Simulation summary

WS2 (space group P6_3/mmc), nanosheet, 2 layers; PET-MAD-S 1.6+D3(BJ) (machine-learned potential); cleaving energy 0.51 J/m2